Computed values

Task: estimate the DFT (PBEsol) result for NaAlS2 (space group R-3m, rhombohedral) (remark: doubtful).
Answer: hole mass (harmonic mean over directions) 0.742 m_e

Q: What does rVV10 give for In3Se4 (space group R-3m, rhombohedral) (at 1 gigapascals)?
A: The density of states within about 0.2 eV of the Fermi level is 0.186 states/eV per atom.

Q: What does DFT (LDA) give for Mn3B4 (space group Immm, orthorhombic) (-2.4% (100) biaxial strain)?
A: The density of states within about 0.2 eV of the Fermi level is 0.703 states/eV per atom, the spin polarisation near the Fermi level is 0.19 % and the largest spin moment on one atom is 1.272 μB.
In the lab, unstrained Mn3B4 (orthorhombic, Immm) shows an ordered moment of 0.44 μB (for Mn, 4.2 K, Mn II site).

Task: estimate the DFT (r2SCAN) result for Ga4BP5 (space group I-4m2).
Answer: electron effective mass 0.36 electron masses

Task: estimate the vdW-DF result for HfTi2Ga4 (space group Immm, orthorhombic) (at 8 gigapascals).
Answer: density of states within about 0.2 eV of the Fermi level 0.444 states/eV per atom

Q: What does DFT (PBEsol) give for Y2Ni4In3 (space group P-3m1, trigonal)?
A: The lattice constant a is 4.530 Å, the lattice constant c is 8.747 Å, the density is 8.086 g/cm³ and the mean distance to the nearest neighbour is 2.588 Å.

Q: What does GW (G0W0@PBE) give for indium(III) oxide (space group Pbca, orthorhombic)?
A: The calculated band gap is 1.96 eV.
As measured, In2O3 (Ia-3) has a band gap of 2.8 eV (indirect).

Q: What does rev-vdW-DF2 give for SbSe2 (space group C2, monoclinic) (remark: doubtful)?
A: The electron effective mass is 0.26 electron masses.